Computed values

When COOH* on Al-terminated D0₂₃ (tI16) ZrAl3(110) is calculated with optB88-vdW//rev-vdW-DF2 (remark: the same calculation in rev-vdW-DF2 missed its lab check), the formation energy taking H2O(g), CH4(g) and H2(g) as reference states is 0.68 eV.

We ran r2SCAN meta-GGA on an O atom (bonded to 2 In and 1 Zn; 3.98 Å from the defect) at an O vacancy with one H 3.1 Å away (charge -1; as H on metal; the missing O was bonded to 3 In; the metals nearest to the vacant site are In at 1.5 Å, In at 2.1 Å, In at 2.4 Å, Zn at 2.4 Å and In at 3.6 Å) in amorphous In-Zn oxide (In:Zn = 2:1) (remark: such values missed their lab check; a learned potential made the glass; it may ionize in a larger cell; metals trap two of the electrons, and in HSE06 such forms are almost never as stable as charge +1; includes a lasting rearrangement of the glass) and found that its NQCC C_Q for ¹⁷O is -3.73 MHz and its electric-field-gradient (EFG) asymmetry η is 0.61.

When one NH3 molecule in hydrogenated amorphous silicon carbonitride (a-SiCN:H, 21 at.% H, Si46N32C26H28 cell) (at one cell's bottleneck, in a ring of 10 Si, 6 C and 4 N atoms, centred 1.79 Å from the nearest atom of the undisturbed glass, closest contact H to N 1.85 Å) is calculated with rev-vdW-DF2 on r2SCAN+rVV10 geometries (remark: not checked against measurements; the glass is a bond-switching model; for the intact gas, which may also react with the glass), the gas permeation barrier, taken as the maximum insertion energy along the easiest path through the glass with respect to the free gas is 0.50 eV.

We ran PBE0-D3(BJ)/SMD//B3LYP-D4 on the aqueous cleavage of the Si-O bond of Si(OSiH3)(OH)2-OSiH3 (a cluster model of SiO2) by F⁻ (4 further explicit waters, etchant at 1 mol/L, associative path) (remark: this method missed its lab check) and found that its Gibbs free energy of the reactant complex relative to the separated reactants at 25 °C is 4.9 kJ mol⁻¹, its first transition-state free energy referenced to the reactants at infinite separation (silicon–fluorine bond formation, 25 °C) is 44.7 kJ mol⁻¹, its ΔG of the adduct intermediate with respect to the separate reactants at 25 °C is 27.6 kJ mol⁻¹, its Gibbs energy of the Si–O cleavage transition state (TS2) at 25 °C measured from the reactants at infinite separation is 60.7 kJ mol⁻¹ and its Gibbs free energy change from the separated reactants to the product complex at 25 °C is 21.3 kJ mol⁻¹.

We ran PBEsol ΔSCF on r2SCAN+rVV10 geometries on a Cl atom (bonded to W, and to Ru of the surface) of intact adsorbed WOCl4 on (2×2)-O/Ru(0001) (0.25 ML, hcp hollow) (coverage 0.99 × 10¹⁴ cm⁻²) (remark: not checked against measurements; at best metastable, as a reacted form is lower) and found that its Cl 2p3/2 binding energy shift relative to Cl bonded to W in gas-phase WOCl4 (work function of the adsorbate-free surface added) is -2.50 eV.

When interstitial Fe in HfB2 (space group P6/mmm) is calculated with optB86b-vdW on r2SCAN geometries (remark: not checked against measurements; may not be converged with the cell's size; a moment differs between the k-meshes; it pushes an atom of B off its site), the solution energy of Fe relative to bulk Fe is 7.39 eV.

When an O atom (bonded to 3 In and 1 Zn; 3.68 Å from the defect) at an O vacancy with one H 3.9 Å away (charge +1; as H on metal; the missing O was bonded to 1 In and 3 Zn; the metals nearest to the vacant site are Zn at 2.0 Å, Zn at 2.1 Å, Zn at 2.4 Å, In at 2.5 Å and In at 3.0 Å) in a-InGaZnO (In:Ga:Zn = 3:1:1) is calculated with HSE06 on r2SCAN geometries (remark: such values missed their lab check; a learned potential made the glass), the NQCC C_Q for ¹⁷O is 2.03 MHz.

When a 2-atom Ag cluster on Mo(110), with half a layer of O in threefold hollows (2×1) is calculated with r2SCAN+rVV10 (remark: this method missed its lab check; reactions weren't searched for, so a lower one may exist), the energy of the configuration with broken surface bonds relative to the lowest-energy intact one is -0.28 eV.